{"compound": "a-Ta62Ni7Si23B8", "method": "r2SCAN meta-GGA", "remark": "a learned potential made the glass", "density [g/cm³]": 13.09, "mean coordination": 11.8, "mean bond length [Å]": 2.810, "formation energy [eV/atom]": -0.240}
{"compound": "melt-quenched amorphous Ge15Te85", "method": "r2SCAN with HSE06's shift", "remark": "a learned potential made the glass", "refractive index at 1550 nm": 4.587}
{"compound": "melt-quenched amorphous 62.5ZnO·33.3SnO2·4.2Al2O3", "method": "r2SCAN with HSE06's shift", "remark": "a learned potential made the glass", "refractive index at 633 nm": 2.011}
{"compound": "melt-quenched amorphous (TiO2)0.39(HfO2)0.31(SiO2)0.3", "method": "r2SCAN+rVV10", "remark": "a learned potential made the glass", "density [g/cm³]": 5.072, "Young's modulus [GPa]": 102, "mean coordination of the cations": 5.25, "mean bond length [Å]": 1.921, "formation energy [eV/atom]": -3.30}
{"compound": "melt-quenched amorphous 79.5SiO2·14.5Al2O3·6B2O3", "method": "r2SCAN with HSE06's shift", "remark": "a learned potential made the glass", "calculated Tauc gap [eV]": 7.02, "refractive index at 633 nm": 1.494}
{"compound": "melt-quenched amorphous (TiO2)0.88(PbO)0.12", "method": "r2SCAN meta-GGA", "remark": "a learned potential made the glass", "static dielectric constant": 29.4}
{"compound": "melt-quenched amorphous Ge19As27Te44.3Se9.7", "method": "r2SCAN+D3", "remark": "a learned potential made the glass", "calculated gap without tail states [eV]": 1.12}
{"compound": "melt-quenched amorphous Zr0.93La0.07O0.983N0.655", "method": "r2SCAN+rVV10", "remark": "a learned potential made the glass", "density [g/cm³]": 5.575, "Young's modulus [GPa]": 132, "mean coordination of the cations": 6.00, "mean bond length [Å]": 2.180, "formation energy [eV/atom]": -2.81}
{"compound": "amorphous In78Ga22 oxide", "method": "r2SCAN meta-GGA", "remark": "a learned potential made the glass", "static dielectric constant": 15.9}
{"compound": "melt-quenched amorphous 77.3SiO2·15.3Y2O3·7.4Al2O3", "method": "r2SCAN with HSE06's shift", "remark": "a learned potential made the glass", "calculated Tauc gap [eV]": 6.66, "refractive index at 633 nm": 1.622}
{"compound": "melt-quenched amorphous 27.8Al2O3·49.6ZrO2·14.3La2O3·8.3Sc2O3", "method": "r2SCAN with HSE06's shift", "remark": "a learned potential made the glass", "calculated Tauc gap [eV]": 5.45, "refractive index at 633 nm": 1.978}
{"compound": "melt-quenched amorphous 47.1Al2O3·52.9CaO", "method": "r2SCAN with HSE06's shift", "remark": "a learned potential made the glass", "calculated Tauc gap [eV]": 5.43, "refractive index at 633 nm": 1.690}
{"compound": "melt-quenched amorphous (SnO2)0.693(Ga2O3)0.235(In2O3)0.072", "method": "r2SCAN+rVV10", "remark": "a learned potential made the glass", "density [g/cm³]": 6.187, "Young's modulus [GPa]": 127, "mean coordination of the cations": 5.44, "mean bond length [Å]": 2.025, "formation energy [eV/atom]": -1.83}
{"compound": "melt-quenched amorphous 33.1La2O3·24.4Ta2O5·42.5HfO2", "method": "r2SCAN+rVV10", "remark": "a learned potential made the glass", "density [g/cm³]": 7.633, "Young's modulus [GPa]": 96.9, "mean coordination of the cations": 6.58, "mean bond length [Å]": 2.262, "formation energy [eV/atom]": -3.56}
{"compound": "melt-quenched amorphous 48.7In2O3·25.2Ga2O3·17.4ZnO·8.7WO3", "method": "r2SCAN+rVV10", "remark": "a learned potential made the glass", "density [g/cm³]": 6.391, "Young's modulus [GPa]": 105, "mean coordination of the cations": 5.18, "mean bond length [Å]": 2.059, "formation energy [eV/atom]": -1.86}
{"compound": "melt-quenched amorphous (SiO2)0.889(Y2O3)0.111", "method": "r2SCAN meta-GGA", "remark": "a learned potential made the glass", "static dielectric constant": 6.64}
{"compound": "melt-quenched amorphous Ge15Se64S21", "method": "r2SCAN with HSE06's shift", "remark": "a learned potential made the glass", "refractive index at 1550 nm": 2.364}
{"compound": "a-Ni81Al19", "method": "r2SCAN meta-GGA", "remark": "a learned potential made the glass", "density [g/cm³]": 7.829, "mean coordination": 12.2, "mean bond length [Å]": 2.492, "formation energy [eV/atom]": -0.156}
{"compound": "melt-quenched amorphous Si0.78Ca0.22O1.187N0.396", "method": "r2SCAN with HSE06's shift", "remark": "a learned potential made the glass", "calculated Tauc gap [eV]": 5.58, "refractive index at 633 nm": 1.684}
{"compound": "melt-quenched amorphous Ge43Te57", "method": "r2SCAN+rVV10", "remark": "a learned potential made the glass", "density [g/cm³]": 5.506, "Young's modulus [GPa]": 27.7, "mean coordination": 2.90, "mean bond length [Å]": 2.715, "formation energy [eV/atom]": 0.0580}
{"compound": "melt-quenched amorphous As19S81", "method": "HSE06 hybrid DFT", "remark": "a learned potential made the glass", "calculated gap without tail states [eV]": 2.91}
{"compound": "melt-quenched amorphous 49.7HfO2·30.1ZrO2·16.6SiO2·3.6Al2O3", "method": "r2SCAN+rVV10", "remark": "a learned potential made the glass", "density [g/cm³]": 6.717, "Young's modulus [GPa]": 126, "mean coordination of the cations": 5.90, "mean bond length [Å]": 2.053, "formation energy [eV/atom]": -3.53}
{"compound": "melt-quenched amorphous 59.2SrO·26.8Ta2O5·9.2Y2O3·4.9Al2O3", "method": "r2SCAN with HSE06's shift", "remark": "a learned potential made the glass", "calculated Tauc gap [eV]": 5.18, "refractive index at 633 nm": 1.870}
{"compound": "melt-quenched amorphous Si0.53Mg0.24La0.23O0.611N0.689", "method": "r2SCAN+rVV10", "remark": "a learned potential made the glass", "density [g/cm³]": 3.995, "Young's modulus [GPa]": 120, "mean coordination of the cations": 4.77, "mean bond length [Å]": 2.069, "formation energy [eV/atom]": -2.16}
{"compound": "melt-quenched amorphous Si0.77Y0.23O0.482N0.935", "method": "r2SCAN meta-GGA", "remark": "a learned potential made the glass", "static dielectric constant": 10.5}
{"compound": "melt-quenched amorphous 29.9Al2O3·27.3HfO2·23.4TiO2·19.5ZrO2", "method": "r2SCAN with HSE06's shift", "remark": "a learned potential made the glass", "calculated Tauc gap [eV]": 4.57, "refractive index at 633 nm": 1.962}
{"compound": "melt-quenched amorphous 83SiO2·17B2O3", "method": "r2SCAN with HSE06's shift", "remark": "a learned potential made the glass", "calculated Tauc gap [eV]": 8.21, "refractive index at 633 nm": 1.457}
{"compound": "melt-quenched amorphous 76.8SiO2·13P2O5·10.2GeO2", "method": "r2SCAN meta-GGA", "remark": "a learned potential made the glass", "static dielectric constant": 4.36}
{"compound": "amorphous Ge34Ga20Te30Se16", "method": "r2SCAN with HSE06's shift", "remark": "a learned potential made the glass", "refractive index at 1550 nm": 3.883}
{"compound": "melt-quenched amorphous As46Sb12Te42", "method": "HSE06 hybrid DFT", "remark": "a learned potential made the glass", "calculated gap without tail states [eV]": 1.34}
{"compound": "melt-quenched amorphous Si36C20N28H16 (at.%, 2.019 g/cm3)", "method": "r2SCAN+rVV10", "remark": "a learned potential made the glass", "Young's modulus [GPa]": 116, "mean bond length [Å]": 1.809, "formation energy [eV/atom]": -0.368, "pressure [GPa]": -3.2}
{"compound": "melt-quenched amorphous Ge20As8Se72", "method": "r2SCAN+rVV10", "remark": "a learned potential made the glass", "density [g/cm³]": 4.204, "Young's modulus [GPa]": 13.9, "mean coordination": 2.48, "mean bond length [Å]": 2.387, "formation energy [eV/atom]": -0.121}